Computed values

We ran r2SCAN meta-GGA on BaZn2F6(10-10) surface (space group P-31m) (top layer 2 F, then Zn, from the bulk band edges) and found that its electron affinity (EA) is 2.66 eV. When Ca2Sn3O8(110) surface (space group C2/m) (top layer O, then O and Ca, from the bulk band edges) is calculated with HSE06 hybrid DFT, the electron affinity (EA) is 3.33 eV. We ran HSE06 hybrid DFT on Mn2InCr3Se8(0001) surface (space group R-3m) (top layer half a plane of In, then Mn, from the bulk band edges) and found that its electron affinity (EA) is 4.71 eV. When Co2B2O5(01-1) surface (space group P-1) (top layer O, then Co, from the bulk band edges) is calculated with HSE06 hybrid DFT, the electron affinity (EA) is 2.43 eV. When the (101) surface of Al4CON2 (space group I-42m) (ending in half a plane of O over Al, from the bulk band edges) is calculated with HSE06 hybrid DFT, the electron affinity (EA) is 2.83 eV. We ran HSE06 hybrid DFT on RbGdSe2(10-11) surface (space group R-3m) (top layer half a plane of Rb, then Se, from the bulk band edges) and found that its electron affinity (EA) is 1.97 eV. When CuNbO3F(001) surface (space group P-1) (top layer O, then O and Cu, from the bulk band edges) is calculated with HSE06 hybrid DFT, the electron affinity (EA) is 3.78 eV. We ran HSE06 hybrid DFT on spinel ZnAl2Se4(110) surface (top layer half a plane of Se, then half a plane of Al, half a plane of Se and ZnAlSe2, from the bulk band edges) and found that its electron affinity (EA) is 4.37 eV. We ran HSE06 hybrid DFT on Cu2GaAlSe4(102) surface (space group I-42m) (top layer Cu2GaAlSe4, then Cu2GaAlSe4, from the bulk band edges) and found that its electron affinity (EA) is 4.30 eV. We ran r2SCAN meta-GGA on layered perovskite Sr2Nb2O7(150) surface (space group Cmc2_1) (top layer SrO2, then Nb, from the bulk band edges) and found that its electron affinity (EA) is 3.34 eV. We ran HSE06 hybrid DFT on cubic CrN(111) surface (top layer half a plane of Cr, then N, from the bulk band edges) and found that its electron affinity (EA) is 2.63 eV. When the (101) surface of CrMoO4F (space group P4/nmm) (ending in half a plane of Cr2O4 over Mo, from the bulk band edges) is calculated with HSE06 hybrid DFT, the electron affinity (EA) is 3.43 eV. When NaGe3P3(110) surface (space group Pmc2_1) (top layer P, then Na, from the bulk band edges) is calculated with r2SCAN meta-GGA, the electron affinity (EA) is 3.44 eV. When Sr6Si2O(10-1) surface (space group P2_1/c) (top layer Sr, then Sr and Sr, from the bulk band edges) is calculated with r2SCAN meta-GGA, the electron affinity (EA) is 1.68 eV. When the (001) surface of Y3VO5(OH)3 (space group P21/m) (ending in 2 O over 3 H, from the bulk band edges) is calculated with HSE06 hybrid DFT, the electron affinity (EA) is 1.24 eV. We ran HSE06 hybrid DFT on SrNi2(PO4)2(01-1) surface (space group P-1) (top layer O, then O and O, from the bulk band edges) and found that its electron affinity (EA) is 2.81 eV.